Calculated properties

Calculations on Pb3SnSe4 (lead tin selenide) (space group #25) with PBEsol yield an E_f of -0.51 eV per atom.
Calculations on a two-dimensional (2D) nanosheet of cobalt(II) selenide with optB86b-vdW (remark: doubtful: it includes the strain energy of another functional's geometry) yield an E_f of -0.11 eV per atom.
With MS2, we obtain for ScNi4Zn (space group F-43m) (remark: doubtful: it includes the strain energy of another functional's geometry) an E_f of -0.36 eV per atom.
Calculations on intermetallic TaRuCoPt (space group #47) with r2SCAN yield an E_f of -0.41 eV per atom.
With TM, we obtain for Cs2HfF4Br2 (space group #12) (remark: doubtful: it includes the strain energy of another functional's geometry) an E_f of -2.97 eV per atom.
With optB88-vdW, we obtain for Sc2HfZrN4 (scandium hafnium zirconium nitride) (space group #123) (periodic 2/2 multilayer) (remark: doubtful: it includes the strain energy of another functional's geometry) an E_f of -2.36 eV per atom.
Calculations on intermetallic WIr2Pt2 (space group #83) (periodic 1/1 multilayer) with r2SCAN-L (remark: doubtful: it includes the strain energy of another functional's geometry) yield an E_f of -0.13 eV per atom.
Calculations on intermetallic Co3Pt (space group #139) with HSE06 (remark: doubtful: it includes the strain energy of another functional's geometry) yield an E_f of -0.18 eV per atom.
With PBEsol, we obtain for Ta5VAu2 (space group P-4m2) an E_f of -0.06 eV per atom.
Calculations on Pd3Ag2Sb (space group Cmmm) with mBEEF (remark: doubtful: it includes the strain energy of another functional's geometry) yield an E_f of -0.28 eV per atom.
Calculations on ordered Zr0.5Ti0.5Mn2 (space group #216) with mBEEF (remark: doubtful: it includes the strain energy of another functional's geometry) yield an E_f of 0.03 eV per atom.
With r2SCAN+SOC, we obtain for intermetallic MgCdY6Al4 (space group #123) (periodic 1/1 multilayer) an E_f of -0.41 eV per atom.